ωB97M-V//ωB97X-D3(BJ) run on the gas-phase dissociation S(O)H2⁺ → H2S + O⁺ (remark: not checked against measurements; unsure, as CCSD(T) disagrees) finished: ΔE_diss(0 K) = 6.55 eV
ωB97M-V//ωB97X-D3(BJ) run on gas-phase dissociation Mo(CO)2(PH3)⁻ → Mo(CO)(PH3)⁻ (rearranged) + CO (remark: not checked against measurements) finished: ΔE_diss(0 K) = 0.91 eV
ωB97M-V//ωB97X-D3(BJ) run on gas-phase dissociation SbH2(iPr)⁻ → SbH(iPr) + H⁻ (remark: not checked against measurements; the ion is at best metastable) finished: ΔE_diss(0 K) = 1.35 eV
ωB97M-V//ωB97X-D3(BJ) run on gas-phase dissociation RuCpEt(CO)2⁻ → RuEt(CO)2⁻ + Cp (remark: not checked against measurements) finished: ΔE_diss(0 K) = 2.33 eV
ωB97M-V//ωB97X-D3(BJ) run on gas-phase Cl-loss channel [RhCl4]⁺ → [RhCl3]⁺ + Cl (remark: not checked against measurements; a ground state's spin is unsure) finished: ΔE_diss(0 K) = 2.09 eV
ωB97M-V//ωB97X-D3(BJ) run on [V(OH)]⁻ → OH + V⁻ (gas phase) (remark: not checked against measurements) finished: ΔE_diss(0 K) = 4.60 eV
ωB97M-V//ωB97X-D3(BJ) run on the gas-phase dissociation Sr(C5Me5)2⁺ → Sr(C5Me5)⁺ + C5Me5 (remark: not checked against measurements) finished: ΔE_diss(0 K) = 1.65 eV
ωB97M-V//ωB97X-D3(BJ) run on dissociation of YI⁺ in vacuum into a neutral yttrium atom and a singly charged iodine cation (remark: not checked against measurements; includes a large, rough spin-orbit shift; an atom's spin-orbit lowering may be too small) finished: ΔE_diss(0 K) = 7.40 eV
ωB97M-V//ωB97X-D3(BJ) run on gas-phase dissociation SnF(dmamp)⁺ → Sn(dmamp)⁺ + F, dmamp: 1-dimethylamino-2-methyl-2-propoxo (remark: not checked against measurements) finished: ΔE_diss(0 K) = 2.56 eV
ωB97M-V//ωB97X-D3(BJ) run on gas-phase dissociation ZnMe(NEt2)⁻ → ZnMe⁻ + NEt2 (remark: not checked against measurements; the ion is at best metastable) finished: ΔE_diss(0 K) = 1.79 eV
ωB97M-V//ωB97X-D3(BJ) run on fragmentation pathway [TiF2(OH)]⁺ → TiF(OH) + [F]⁺ (gas phase) (remark: not checked against measurements) finished: ΔE_diss(0 K) = 15.03 eV
ωB97M-V//ωB97X-D3(BJ) run on the gas-phase dissociation SnCl3(O2CH)⁺ (rearranged) → SnCl2(O2CH) + Cl⁺ (remark: not checked against measurements) finished: ΔE_diss(0 K) = 5.96 eV